Mn(CO3)(SO4) (space group P21/m) by r²SCAN+U+rVV10 → field gradient Vzz (S) 1.10 ×10²¹ V/m², field gradient's asymmetry (S) 0.49, quadrupole coupling size (S) 1.84 MHz, highest NQR line (S) 0.955 MHz
AcFeO3 (space group Pm-3m, #221) by r²SCAN+U → magnetic moment 0.00 μB per atom
La2Pd4As3P (space group P-4m2) by r²SCAN → states at the Fermi level per eV per atom of its element (La 5d) 0.26, states at the Fermi level per eV per atom of its element (La 4f) 0.079, states at the Fermi level per eV per atom of its element (Pd 4d) 0.23, states at the Fermi level per eV per atom of its element (As 4s) 0.022, states at the Fermi level per eV per atom of its element (As 4p) 0.31, states at the Fermi level per eV per atom of its element (P 3p) 0.21
Co(NH3)6(SeCN)Cl2 (space group C2/m, #12) by r²SCAN+rVV10 → electron mass (along b) 4.6 m_e